Calculated properties

P on an Al site at the Al-terminated θ-CuAl$_{2}$(001)/Ta-terminated WC-type TaN(0001) coincidence interface, area per solute 1.08 nm², supercell with 3:15 surface cells, rotation angle 15°, in-plane strains in TaN of 0.1% and -3.7%
functional: RPBE
remark: not checked against measurements; an idealized interface, with no sites tried inside the TaN
segregation energy from a substitutional site in bulk CuAl2 (negative if bound) (most stable site): -0.72 eV

In on the Cu site at the (112)[1$\bar{1}$0] symmetric tilt grain boundary in θ-CuAl$_{2}$, one impurity atom per 0.83 nm²
functional: DFT-r2SCAN
remark: not checked against measurements
segregation energy from a substitutional site in bulk CuAl2 (negative if bound) (most stable site): -0.57 eV

Ni on the Al site at the CSL interface between Al-terminated θ-CuAl$_{2}$(001) and O-terminated α-quartz SiO$_{2}$(0001), Al-site substitutional solute 1.7 Å off the interface plane, 1 solute per 1.08 nm², 3:5 surface-cell ratio, 15° in-plane rotation, SiO$_{2}$ under 3.5% and -0.4% strain
functional: DFT-r2SCAN
remark: not checked against measurements; an idealized interface, with no sites tried inside the SiO2; the partner has distorted; may depend strongly on the coverage; the solute relaxes over 1 Å off that site
segregation energy from a substitutional site in bulk CuAl2 (negative if bound): -0.79 eV

W-for-Cu substitution at the Al-terminated θ-CuAl$_{2}$(001)‖TiN(001) coincidence interface, Cu-site substitutional solute 2.2 Å off the interface plane, 1 solute per 0.72 nm², 1:4 surface-cell ratio, 0° in-plane rotation, TiN under 0.3% and 0.3% strain
functional: DFT-r2SCAN
remark: not checked against measurements; an idealized interface, with no sites tried inside the TiN
segregation energy from a substitutional site in bulk CuAl2 (negative if bound): -0.90 eV